Simulation summary

loss of one H atom from adsorbed CH₃NH₂ to the Co/Si-terminated CoSi₂(110) surface, leaving CH₃NH* and H* / RPBE//rev-vdW-DF2 (remark: not checked against measurements) / ΔE_rxn (species adsorbed separately): -0.13 eV
amorphous SiO₂ with 4.1 OH/nm², reaction O-H* + HfCl4 → O-HfCl3* + HCl at a full inhibitor layer of 2,2,6,6-tetramethyl-3,5-heptanedione (enol) (bound by Hthd + OH* → C11H19O2* + H2O; 1.4 per nm²), cell footprint 1.45 nm², gas pressure set to 10 Pa / transition-state theory on optB88-vdW//r2SCAN+rVV10 (remark: not checked against measurements; a higher saddle may lie on the way; an unconfirmed saddle; one patch of a glass that a learned potential made; the reference layer relaxed to a lower form; the slab has a lower form; with estimated vibrations) / log10 of the site-normalised net rate (s⁻¹) at 150 °C, parallel reactions not considered: 3.6 / log10 of the site-normalised net rate (s⁻¹) at 250 °C, parallel reactions not considered: 2.8 / log10 of the site-normalised net rate (s⁻¹) at 350 °C, parallel reactions not considered: 2.2
MgCp2 adsorbed on bare RuAl(110), molecular adsorption, coverage 1.00 nm⁻² / r2SCAN+rVV10 (remark: this method missed its lab check; partly dissociated, with a bond stretched by over 18%; at best metastable, as a reacted form is lower in r2SCAN+rVV10) / adsorption energy (negative if bound): -1.91 eV
subsurface interstitial C under the Ru(0001) surface, 1.7 C atoms/nm², most stable site 2.15 to 4.3 Å deep / rev-vdW-DF2 / lowest of three vibrational eigenfrequencies with only the C atom free to move: 540 cm-1 / C local vibrational mode (LVM) frequency, middle of three, host frozen: 637 cm-1 / C vib. freq. (fixed host, max. of 3 modes): 642 cm-1
Ti on In's site with added H near the interface of amorphous HfO2 on amorphous In2O3, 3.0 Å into the amorphous In2O3 from interface 1 / HSE06 (remark: one site in one model; not checked against measurements) / energy released on binding a free H atom, with the defect in charge state +2 both before and after: 4.79 eV / binding energy of H relative to a free H atom (positive if bound), Fermi level at the VBM of amorphous In₂O₃: 5.45 eV / binding energy of H relative to a free H atom (positive if bound), Fermi level at midgap of amorphous In₂O₃: 4.43 eV / binding energy of H relative to a free H atom (positive if bound), Fermi level at the CBM of amorphous In₂O₃: 3.67 eV
reaction Rh(acac)3* → Rh(acac)2* + acac* on Rh(111) precovered with 3.8 NH per nm², 1.57 nm² cell, acac: acetylacetonate / RPBE//rev-vdW-DF2 (remark: only an estimate, as no saddle converged; the clean surface's value is doubtful) / transition-state energy relative to that on the clean surface, both referenced to the gas phase: 1.41 eV
rocksalt-TiC(001)/fcc-Rh(111) interface, lower crystal first, 10:15 ratio of surface cells, max. strain 1%, 4° between close-packed directions of adjacent crystals / r2SCAN (remark: an idealized interface) / net Bader charge per unit area on the bottom TiC layer: 1.3 e/nm² / net Bader charge of the upper Rh normalised to interface area: -1.3 e/nm²
CuAl [C2/m, no. 12], 0.2 at.% Cu-rich, unit cell with β = 125° / RPBE + dilute-defect thermodynamics (remark: the same calculation in r2SCAN missed its lab check on diffusion in compounds) / Ea^eff (V_Al, a axis, 300 °C), formation + migration: 1.46 eV / Ea^eff (V_Cu, a axis, 300 °C), formation + migration: 1.65 eV / apparent activation energy of a-axis diffusion by the Al interstitial mechanism at 300 °C, including defect formation and migration: 2.00 eV / apparent activation energy of a-axis diffusion by the Cu interstitial mechanism at 300 °C, including defect formation and migration: 1.62 eV
rutile TiO₂ codoped with 2 Sc_Ti and 2 Ta_Ti per 8 f.u., lowest arrangement found, stress-free, space group Ima2, the ideal rutile cell's axes a ≤ b / PBEsol (remark: not checked against measurements; functionals disagree on whether it's polar; the cell is polar, so this may be a frozen ferroelectric's response; undoped rutile TiO2 comes out much too soft; includes local shifts around the defects) / ionic dipole moment per unit volume from formal charges: 5.0 μC cm⁻²
molybdenum [Im-3m, no. 229], under (123)[-1-11] shear, all other stress components relaxed / r2SCAN / shear stress (true) at 19.2% applied shear strain: 16.3 GPa / shear stress (true) at 21% applied shear strain: 15.6 GPa
Al₅W [P6₃22, no. 182], geometry optimized at the r²SCAN level / PBEsol + Boltzmann transport with a constant mean free path (remark: not checked against measurements) / three-axis average of the transverse orbital MR at a field-mean free path product of 100 T nm: 0.64 % / three-axis average of the transverse orbital MR at a field-mean free path product of 1000 T nm: 22 % / longitudinal orbital magnetoresistance Δρ/ρ at Bℓ = 100 T nm, averaged over three axes: 0.16 % / longitudinal orbital magnetoresistance Δρ/ρ at Bℓ = 1000 T nm, averaged over three axes: 6.3 %
SeO₂⁻ + Br dissociation channel of isolated SeO₂Br⁻ / ωB97M-V//ωB97X-D3(BJ) (remark: not checked against measurements) / energy change on dissociation at 0 K: 2.64 eV
CH₃C adsorbed on Al/Sc-terminated Al₃Sc(111), A = 1.16 nm² / optB88-vdW//rev-vdW-DF2 (remark: not checked against measurements; the surface itself rearranges) / average formation energy per adsorbed species at 5.2 per square nanometre, relative to CH₄ and H₂ in the gas phase: 1.83 eV / average formation energy per adsorbed species at 6.0 per square nanometre, relative to CH₄ and H₂ in the gas phase: 1.83 eV / average formation energy per adsorbed species at 8.6 per square nanometre, relative to CH₄ and H₂ in the gas phase: 2.05 eV / average formation energy per adsorbed species at 9.5 per square nanometre, relative to CH₄ and H₂ in the gas phase: 2.10 eV
gas-phase dissociative ionization e⁻ + AsHEt → AsEt + H⁺ + 2 e⁻ / PBE0-D3(BJ)//ωB97X-D3(BJ) (remark: not checked against measurements) / 0 K thermochemical threshold energy: 16.48 eV
gaseous [(AlH3)2]⁺, doublet, cation of: aluminium trihydride dimer / ωB97X-D3(BJ) / separation between the aluminum atoms: 2.520 Å / shortest aluminum–hydrogen distance: 1.555 Å
amorphous In-Ga-Zn-O (In:Ga:Zn = 1:2:1), O atom (bonded to 1 In and 2 Ga; 3.16 Å from the defect) at interstitial H (charge +1; as a hydroxyl; nearest metals Zn at 2.3 Å, Ga at 2.5 Å, In at 2.7 Å, Zn at 2.8 Å and Ga at 3.0 Å) / r2SCAN (remark: such values missed their lab check; a learned potential made the glass; includes a lasting rearrangement of the glass) / ¹⁷O quadrupolar coupling constant C_Q: 6.13 MHz / asymmetry parameter of the nuclear quadrupole interaction: 0.17
single Sn atom on suspended single-layer InSe with one V_Se in the top face, deposited from above, final relaxed position, 63 atoms in the periodic sheet / r2SCAN+rVV10 / HOMO energy relative to the vacuum level on the atom's side: -5.73 eV / LUMO energy relative to the vacuum level on the atom's side: -4.91 eV
tungsten [Im-3m, no. 229], [001]-oriented step edge on the (110) face, unreconstructed, monatomic step, from vicinal (750), terrace width 13.4 Å / r2SCAN+rVV10 on rescaled PBEsol geometries (remark: such dipoles came out smaller than the few measured ones) / dipole moment per step-edge period μ_step (positive for a work function decrease): 0.320 D
gas-phase dissociation InH2(hmds) → InH(hmds) + H, hmds: bis(trimethylsilyl)amido / ωB97M-V//ωB97X-D3(BJ) (remark: not checked against measurements) / 0 K bond dissociation energy: 2.99 eV
(La, Al) co-substituted perovskite SrTiO₃ (1 La on Sr sites and 1 Al on Ti sites per 4 formula units), lowest-energy configuration found, (001) film coherently strained to LaNiO₃, space group P2 / LDA (remark: not checked against measurements; for one orientation of the dopants) / strain-induced energy change ΔE from the zero-stress state: 22.3 meV per formula unit / ⟨σ∥⟩ (tension positive): -4.9 GPa / applied biaxial strain (positive for tension): -1.74 %
ion-pair production in the gas phase (e + AgCl(PH₃) → PH₃⁺ + AgCl⁻ + e) / r2SCAN-D4//ωB97X-D3(BJ) (remark: not checked against measurements) / 0 K thermochemical threshold energy: 9.51 eV
gas-phase dissociative electron attachment e⁻ + Sc(vinyl)Cl2 → ScCl2 + C2H3⁻ / PBE0-D3(BJ)//ωB97X-D3(BJ) (remark: not checked against measurements) / 0 K thermochemical threshold energy: 3.00 eV
F atom loss from gaseous HfF₃(NH₂) to form HfF₂(NH₂) / PBE0-D3(BJ)//ωB97X-D3(BJ) (remark: not checked against measurements) / 0 K bond dissociation energy: 6.74 eV
single N atom inserted into amorphous Ru₅₀Ta₅₀, in one cell, at the highest saddle of the easiest endless path, with nearby atoms Ru 2.02, Ta 2.03, Ru 2.06, Ta 2.12, Ta 2.21, Ta 2.57 Å away, without zero-point energy / r2SCAN (remark: not checked against measurements; for H in metallic glasses such barriers are mostly above the measured ones; a learned potential made the glass) / activation energy of permeability (per atom, from N₂ gas): -0.11 eV / diffusion activation energy: 1.88 eV
amorphous In-Ga-Zn-O (In:Ga:Zn = 3:1:1), O atom (neighbours Ga at 2.11 Å (which has 5 O), In at 2.16 Å (6 O), In at 2.17 Å (6 O), In at 2.28 Å (4 O); 3.07 Å from the defect) at an O vacancy (charge +1; the missing O was bonded to 4 In; nearest metals In at 2.1 Å, In at 2.2 Å, In at 2.6 Å, In at 2.6 Å and In at 3.7 Å) / LAK on r2SCAN geometries (remark: not checked against measurements; a learned potential made the glass; the structure isn't a minimum in HSE06; it may ionize in a larger cell; this form is never the stable one in HSE06) / ¹⁷O Fermi contact term: -61.8 MHz / ¹⁷O hyperfine principal value (smallest in magnitude): -53.1 MHz / ¹⁷O hyperfine tensor eigenvalue of second-largest magnitude: -53.4 MHz / principal value of A(¹⁷O) with the largest magnitude: -79.0 MHz
entrance-channel complex of the gas-phase TaF₅ + HCl → TaClF₄ + HF protolysis, multiplicity: singlet / ωB97X-D3(BJ) / scissile Ta–F bond distance: 1.89 Å / Ta-F MBO (bond broken on reaction): 0.99 / scissile H–Cl bond distance: 1.29 Å / H-Cl MBO (bond broken on reaction): 0.94 / Ta–Cl separation for the bond created by the reaction: 2.79 Å / Mayer bond order of the Ta–Cl bond formed in the reaction: 0.30
a-GaZnO (Ga:Zn = 2:1), 21 non-hydroxyl O atoms (those within 4 Å of the defect) at an O vacancy holding two H (charge +2; as one H on metal and a hydroxyl; the missing O was bonded to 3 Ga; nearest metals Ga at 1.6 Å, Ga at 2.0 Å, Ga at 2.3 Å, Zn at 3.1 Å and Ga at 3.2 Å) / r2SCAN (remark: not checked against measurements; a learned potential made the glass; without the cell's charged background, about 0.2 eV higher per unit of positive charge) / average initial-state O 1s BE shift vs. the same atoms in the defect-free cell: 0.34 eV
clean Cu(111) vs. amorphous HfO₂ with 6.7 OH/nm², initial uptake of isopropoxodimethylaluminium with no inhibitor, precursor supplied at 10 Pa / transition-state theory on optB88-vdW//r2SCAN+rVV10 (no better than guessing on published processes) (remark: r2SCAN+rVV10 missed its lab check on sticking probabilities; first steps on ideal surfaces, not a film's selectivity; one patch of a glass that a learned potential made; the limits are for a further step that takes 1 s or no time; this approach missed its lab check on selectivity; uptake on Cu(111) may be too high; uptake on HfO2 may be too high) / minimum log10 ratio of the uptake rate on Cu(111) to that on HfO₂ at 350 °C: -1.3 / upper end of the range of log10(rate on Cu(111) / rate on HfO₂) for uptake at 350 °C: -0.2
outward diffusion of O at the Al-terminated γ-TiAl(110) surface, indices of the four-atom cell, 1.5 O atoms/nm², from its most stable site up to 2.15 Å deep to that on the surface / RPBE on rescaled rev-vdW-DF2 geometries (remark: not checked against measurements) / overall activation barrier Ea (not ZPE-corrected): 0.98 eV
bcc W(110) under a thin melt-quenched TaN layer, layer of 44 atoms per nm², mean of 2 samples, 114 Å² surface cell / LAK + Boltzmann transport (remark: the same calculation in r2SCAN missed its lab check; a learned potential made the layer) / degree of diffuse electron scattering, 1 - p (0 when purely specular): 0.635 / resistivity size-effect coefficient per surface, Δρ × t, thick-film limit, average over current directions: 10.36 μΩ cm nm / thickness-normalised excess resistivity Δρ·d for one surface of a thick film, current in the [001] direction: 13.84 μΩ cm nm / thickness-normalised excess resistivity Δρ·d for one surface of a thick film, current in the [1-10] direction: 6.86 μΩ cm nm
a-GaZnO (Ga:Zn = 1:5), Zn atom (bonded to 3 O; 3.33 Å from the defect) at an O vacancy holding one H (charge +1; as H on metal; the missing O was bonded to 4 Zn; nearest metals Zn at 1.7 Å, Zn at 2.1 Å, Zn at 2.7 Å, Zn at 2.7 Å and Ga at 3.2 Å) / r2SCAN (remark: such values missed their lab check; a learned potential made the glass) / C_Q (e²qQ/h) of ⁶⁷Zn: 42.9 MHz / asymmetry parameter of the nuclear quadrupole interaction: 0.80
B2 adsorbed on Si-terminated C54-TiSi2(111) / optB88-vdW//rev-vdW-DF2 (remark: the same calculation in rev-vdW-DF2 missed its lab check) / formation energy referenced to gas-phase BH₃ and H₂: -1.45 eV